With r2SCAN meta-GGA, we obtain for HgSb2S4 [C2/m] a formation energy of -0.27 eV/atom.

Calculations on double perovskite Ca2ScSbO6 with G0W0 with spin-orbit coupling yield a theoretical band gap of 6.70 eV.